Calculated properties

r2SCAN+rVV10 predicts that an unsupported (110) nanosheet comprising 4 cationic layers of t-Hf0.5Zr0.5O2 (P42/nmc) (indexed with a = 3.6 Å, b = 3.6 Å, c = 5.2 Å, alternating Hf/Zr planes, unpassivated, symmetry imposed) (remark: not checked against measurements; keeps its phase only while its symmetry is held; the k-mesh can miss a band edge) has a two-surface average ionization energy (IE) of 7.39 eV, an electron affinity averaged over both surfaces of 3.88 eV and a calculated band gap Eg (counting any surface states) of 3.51 eV.

HSE06 on r2SCAN+rVV10 geometries gives a vacuum-separated HfO2 (100) slab containing 6 cation layers and constructed from the monoclinic structure (space group P21/c) (1×2 lateral cell, bare surfaces) (remark: this method missed its lab check; the k-mesh can miss a band edge) an E_vac − E_VBM(bulk) averaged over both surfaces of 8.67 eV.

r2SCAN+rVV10 predicts that a polar o-phase (Pca21) ZrO2 (010) film with 6 layers of metal ions and vacuum on both sides (polar axis along c, under +1.5% biaxial strain, clean surfaces) (remark: the same calculation in HSE06 missed its lab check; it may have no barrier to the lower form; only metastable; the k-mesh can miss a band edge) has an E_vac − E_VBM(bulk) averaged over both surfaces of 7.77 eV.

one-shot HSE06 on r2SCAN+rVV10 orbitals and geometries gives brookite TiO2(001) (Pbca, free-standing slab, 6 cation layers) (indexing cell 9.2 Å × 5.4 Å × 5.1 Å, H2O uptake of 5 per 50 Å² per side) (remark: this method missed its lab check; some molecules are loosely bound and turn easily; sensitive to the arrangement of H; the k-mesh can miss a band edge) a bulk-referenced IP of the surface with the higher vacuum energy of 7.41 eV and a depth of the bulk valence band maximum below the lower of the two surface vacuum levels of 6.67 eV.

one-shot HSE06 on r2SCAN+rVV10 orbitals and geometries gives a freestanding (101)-oriented rutile SnO2 (P42/mnm) film 6 cation layers thick (in-plane lattice: relaxed, reference area: as cut, surfaces: bare) (remark: this method missed its lab check; the k-mesh can miss a band edge) an E_vac − E_VBM(bulk) averaged over both surfaces of 8.69 eV.

r2SCAN+rVV10 gives free-standing rs-MgO(110) (bulk space group Fm-3m, thickness of 10 cation layers) (2×2 cell of area 50 Å², 2 O on each side replaced one-for-one with NH) (remark: the same calculation in HSE06 missed its lab check; sensitive to the arrangement of H; the k-mesh can miss a band edge) a bulk-referenced IP of the surface with the higher vacuum energy of 6.09 eV and a depth of the bulk valence band maximum below the lower of the two surface vacuum levels of 5.87 eV.

r2SCAN+rVV10 predicts that a free-standing (100) film of 7 cation layers cut from body-centred tetragonal (P42/mnm) AlN (bare slab, Miller indices for a 5.3 × 5.3 × 3.1 Å cell) (remark: the same calculation in HSE06 missed its lab check; the k-mesh can miss a band edge) has an E_vac − E_VBM(bulk) averaged over both surfaces of 6.21 eV.

r2SCAN+rVV10 predicts that a free-standing (100) film of 4 cation layers cut from body-centred tetragonal (P42/mnm) ZnO (indexed on a 5.5 × 5.5 × 3.3 Å cell, bare) (remark: not checked against measurements; the k-mesh can miss a band edge) has a two-surface average ionization energy (IE) of 5.80 eV, an electron affinity averaged over both surfaces of 4.44 eV and a calculated band gap Eg (counting any surface states) of 1.37 eV.